zinc-blende GeSi, point defect Oᵢ, ordered structure, neutral charge state, defect concentration 1×10²⁰ cm⁻³; PBEsol (partly with r2SCAN force constants) + T-matrix and Boltzmann transport (remark: the same calculation in r2SCAN missed its lab check; from a small supercell, whose images affect the defect strongly; the real, disordered material conducts heat much less well; rough, as an atom is too loosely held to be harmonic); mean phonon-defect scattering rate from the force-constant change alone (0.5 THz): 0.0034 ns⁻¹; mean phonon-defect scattering rate from the force-constant change alone (1 THz): 1.4 ns⁻¹; mean phonon-defect scattering rate from the force-constant change alone (1.5 THz): 3.3 ns⁻¹; mean phonon-defect scattering rate from the force-constant change alone (2 THz): 12 ns⁻¹; mean phonon-defect scattering rate from the force-constant change alone (3 THz): 40 ns⁻¹; mean phonon-defect scattering rate from the force-constant change alone (4 THz): 31 ns⁻¹
As dangling bond (backed by one As, one Ga and one In) with added Cl near the interface of Al2O3 on As-terminated In0.5Ga0.5As(001), interface 1 (Al₂O₃ on the upper As-terminated In₀.₅Ga₀.₅As(001) face), 0.9 Å into the In₀.₅Ga₀.₅As; HISS (remark: one site in one model; the site was built around H, so may be tight; a lower structure may be missing; the passivant doesn't stay bonded at the defect; the defect moves or rebonds away from this site; not checked against measurements); passivation reaction energy (negative if exothermic) exchanging atoms with Cl2 molecules (Fermi level at mid-gap of In0.5Ga0.5As): -1.85 eV; passivation reaction energy (negative if exothermic) from HCl, releasing 1/2 H2 (Fermi level at mid-gap of In0.5Ga0.5As): -0.83 eV
β-Si3N4 (space group P63/m), Zn on Si's site, in its lowest form at each charge; DD-r2SCAN (remark: the supercell may bias an open shell's anisotropy; not checked against measurements); lowest principal value of the elastic dipole (positive if it expands the crystal) (charge 0): 10.2 eV; middle principal value of the elastic dipole (positive if it expands the crystal) (charge 0): 14.8 eV; highest principal value of the elastic dipole (positive if it expands the crystal) (charge 0): 21.2 eV
O vacancy in amorphous In–Ga–Zn–O with a cation ratio In:Ga:Zn of 2:1:2, EF at the CBM, referenced to ½O₂; HSE06 (remark: a learned potential made the glass; not checked against measurements; some of its traps are shallow in r2SCAN, and may ionise in a larger cell); standard deviation over sites of the formation energy (charge 0): 0.36 eV
a free-standing (210) film of 5 cation layers cut from antipolar orthorhombic (Pbca) HfO2, indexed on a 10.0 × 5.2 × 5.0 Å cell, bare; r2SCAN+rVV10 (remark: not checked against measurements); surface stress along the cell's 5.04 Å edge (positive if tensile): -1.87 N/m; surface stress perpendicular to the cell's 5.04 Å edge (positive if tensile): 3.89 N/m; magnitude of the shear surface stress along the cell's 5.04 Å edge: 0.00 N/m
amorphous In-Ga-Zn-O (In:Ga:Zn = 4:2:3), Zn atom (neighbours O at 1.91, 1.98, 1.98 and 2.00 Å; nearest metal Zn at 2.80 Å), defect-free, melt-quenched sample 4; r2SCAN (remark: not checked against measurements; a learned potential made the glass); initial-state Zn 1s binding-energy shift (relative to its element's mean in the defect-free film): 0.31 eV
hexagonal La₂O₃ (space group P-3m1), migration of the F interstitial, path: the lowest for long-range travel within one plane, charge -1; PBEsol (remark: not checked against measurements); migration barrier: 1.24 eV; migration volume (positive if pressure raises the barrier): 22.1 Å³; slope of the migration barrier with tensile biaxial strain in the (001) plane: 111 meV/%; slope of the migration barrier with tensile strain under uniaxial stress along [100] (minimum over orientations): 4 meV/%; slope of the migration barrier with tensile strain under uniaxial stress along [100] (maximum over orientations): 58 meV/%
TS2 for Si–Ge bond cleavage in Si(GeH₃)₂(OH)-GeH₃ (SiGe cluster model) by aqueous HF₂⁻, 3 further explicit waters, etchant at 1 mol/L, associative path; at this point: Si-Ge breaks; ωB97M-V/SMD//B3LYP-D4; Si-Ge Wiberg bond order (bond to the leaving group): 0.10; intrinsic atomic orbital charge on the central Si: 1.16 e; intrinsic atomic orbital charge on the leaving Ge: -0.38 e
c-In₂O₃, point defect Li_In, In site type: 6 × O at mean 2.19 Å, spin polarization 1 μB at q = -1 and 0 μB at q = -2; DD-r2SCAN (remark: one charge is never the lowest (negative U); such values missed their lab check); vertical emission energy if radiative (electron capture at charge -1): 0.32 eV; vertical photoionization energy (electron release from charge -2): 2.69 eV
the gas-phase reaction MoH2Cp2 + Si(OH)(NH2)3 → MoH(OSi(NH2)3)Cp2 + H2, second reactant: a molecular model of a silanol on nitride; surface modeled: silicon nitride; transition-state theory with Eckart tunneling on PBE0-D3(BJ)//ωB97X-D3(BJ) (remark: not checked against measurements); log10 of the rate constant in cm³ molecule⁻¹ s⁻¹ (100 °C, high-pressure limit): -43.0; log10 of the rate constant in cm³ molecule⁻¹ s⁻¹ (200 °C, high-pressure limit): -37.2; log10 of the rate constant in cm³ molecule⁻¹ s⁻¹ (300 °C, high-pressure limit): -33.4; log10 of the rate constant in cm³ molecule⁻¹ s⁻¹ (400 °C, high-pressure limit): -30.7
gaseous Ir(CO)(NH3), name: ammine(carbonyl)iridium; ωB97M-V//ωB97X-D3(BJ) (remark: not checked against measurements; unsure, as CCSD(T) disagrees; includes a large, rough spin-orbit shift); vertical electron affinity: 0.11 eV; adiabatic electron affinity: 0.24 eV; anion vertical detachment energy: 0.31 eV
CNH₂_ads on cobalt (0001); optB88-vdW//rev-vdW-DF2 (remark: the same calculation in rev-vdW-DF2 missed its lab check); formation energy (against CH4(g), NH3(g) and H2(g)): 1.06 eV
θ-Al₂O₃ (space group C2/m), migration of the Mg_Al–V_Al pair, path: the lowest for long-range travel along one line, charge -4; r2SCAN (remark: a rival form or path lies close; the pair may not be bound; not checked against measurements); migration volume (positive if pressure raises the barrier): 9.0 Å³; slope of the migration barrier with tensile biaxial strain in the (001) plane: -294 meV/%; slope of the migration barrier with tensile strain under uniaxial stress along [100]: -11 meV/%
amorphous In-Ga-Zn-O (In:Ga:Zn = 1:4:1), O atom (of a hydroxyl; neighbours Ga at 1.94 Å (which has 4 O), Zn at 2.04 Å (4 O); H at 0.970 Å; 0.97 Å from the defect) at interstitial H (charge +1; as a hydroxyl; nearest metals Ga at 2.5 Å, Zn at 2.5 Å, In at 3.0 Å, Ga at 3.4 Å and In at 3.4 Å); r2SCAN ΔSCF (remark: a learned potential made the glass; without the cell's charged background, about 0.2 eV higher per unit of positive charge); core-level O 1s binding-energy shift (relative to its element's mean in the defect-free film): 1.79 eV
hydroxylated monoclinic ZrO2(-111), with 4.5 bridging OH per nm², reaction O-H* + Zr(NMe2)4 → O-Zr(NMe2)3* + HNMe2 (Zr(NMe2)4 = tetrakis(dimethylamido)zirconium), 1.33 nm² cell, gas at 10 Pa; transition-state theory on HSE06-D3(BJ)//r2SCAN+rVV10 (remark: r2SCAN+rVV10 missed its lab check on sticking probabilities; a lower path may exist); log10 of the reverse rate constant in s⁻¹ (250 °C): 6.3; log10 of the reaction probability per collision (250 °C): 0.0
wurtzite AlN with 8.33% Sr and 8.33% Hf on the cation sublattice, no applied stress, one SQS realization with cell contents Al₄₀Sr₄Hf₄N₄₈; r2SCAN+rVV10; mean Born effective charge of Al (perpendicular to c): 2.58 e; mean Born effective charge of Al (along c): 2.72 e; mean Born effective charge of Sr (perpendicular to c): 2.30 e; mean Born effective charge of Sr (along c): 2.42 e; mean Born effective charge of Hf (perpendicular to c): 3.60 e; mean Born effective charge of Hf (along c): 4.09 e
BH3 adsorbed on Ir(111); rev-vdW-DF2; shortest bond from adsorbate B to surface Ir: 2.12 Å; shortest bond from adsorbate H to surface Ir: 1.81 Å; longest B-H bond length within the adsorbate: 1.35 Å
Cu(dmap)2 adsorbed on Cu(111), dmap: 1-dimethylamino-2-propoxide; r2SCAN+rVV10//rev-vdW-DF2 (remark: the same calculation in rev-vdW-DF2 missed its lab check on binding energies); harmonic free energy of adsorption at 10 Pa (200 °C): -1.25 eV; harmonic free energy of adsorption at 10 Pa (300 °C): -0.97 eV; harmonic free energy of adsorption at 10 Pa (400 °C): -0.68 eV
the gas-phase ion-pair formation e⁻ + ZrMeF → ZrMe⁺ + F⁻ + e⁻; CCSD(T)//ωB97X-D3(BJ) (remark: not checked against measurements; a ground state's spin is unsure); thermochemical threshold energy at 0 K: 9.56 eV
gas-phase reaction TiCp2Cl2 + SiH4 → TiCp2HCl + SiH3Cl; r2SCAN-D4//PBE0-D3(BJ) (remark: not checked against measurements); reaction enthalpy at 298 K: 37.9 kJ/mol
C (space group Fd-3m), uniaxial tension along [100] superimposed on a constant hydrostatic pressure of 8 GPa, other stress components relaxed, stress and strain relative to the hydrostatic state; PBEsol; true tensile stress (at 45% tensile strain): 223.6 GPa
gas-phase dissociation AlH(nPr) → AlH + nPr; ωB97M-V//ωB97X-D3(BJ) (remark: not checked against measurements); bond dissociation energy at 0 K: 1.62 eV
V₆O₁₃ (space group C2/m); optB88-vdW//rev-vdW-DF2 (remark: not checked against measurements; its phonons are doubtful; open d shells are described poorly without a U); harmonic free energy of formation at 200 °C (from solid V and O2 gas at 1 bar): -2.265 eV/atom; harmonic free energy of formation at 300 °C (from solid V and O2 gas at 1 bar): -2.202 eV/atom; harmonic free energy of formation at 400 °C (from solid V and O2 gas at 1 bar): -2.140 eV/atom
Cl_i defect in amorphous In-Ga-Zn oxide, cation ratio In:Ga:Zn = 1:3:6, at a site where it rests at charge -1 as a chloride ion, with Cl bonded to In at 2.46 Å, Zn at 2.50 Å, Zn at 2.53 Å, Zn at 2.73 Å, Fermi level at the conduction band minimum, against ½Cl2; HSE06 (relaxed in HSE06) (remark: a learned potential made the glass; not checked against measurements; one site in one model); formation energy (charge -1): -1.41 eV